Simulation summary

Cu2MoBr6 (No. 148) by rVV10 (remark: doubtful) -> E_form -0.66 eV per atom
Zn6PbS6Se (No. 160) by WC -> E_form -0.69 eV per atom
K2LuInO4 (P2/m) by vdW-DF-cx -> E_form -2.32 eV per atom
Pd5AgTe (No. 123) by PET-OMat-S (machine-learned potential) -> E_form -0.18 eV per atom
MoNb5N6 (No. 187) by r2SCAN -> E_form -1.12 eV per atom
In2Al5N4As3 (Cm) by r²SCAN+SOC (remark: doubtful: it includes the strain energy of another functional's geometry) -> E_form -0.64 eV per atom
YScCuNi (No. 216) by SCAN (remark: doubtful: it includes the strain energy of another functional's geometry) -> E_form -0.37 eV per atom
CsRb2Au3P2 (No. 166) by SCAN -> E_form -0.66 eV per atom
Sr4ZnAl (No. 123) by r2SCAN -> E_form -0.12 eV per atom
NbNi (No. 129) by PET-OMat-S (machine-learned potential) -> E_form -0.14 eV per atom [lab value: NbNi (phase not stated): formation enthalpy -45.2 kJ/mol]
NaCd2GaSeS3 (Cm) by PBEsol -> E_form -0.77 eV per atom
Cs4Au2SbP (Amm2) by r2SCAN -> E_form -0.61 eV per atom
InGa3SbAs3 (Pm) by r2SCAN -> E_form -0.36 eV per atom
ScRh2Ni (No. 123) by LDA -> E_form -0.55 eV per atom
iron disilicide (FeSi2) (No. 123) by SevenNet-l3i5 (machine-learned potential) -> E_form -0.42 eV per atom [lab value: formation enthalpy -77.8 kJ/mol (tetragonal)]
TaVSn (No. 74) by rVV10 (remark: doubtful: it includes the strain energy of another functional's geometry) -> E_form 0.22 eV per atom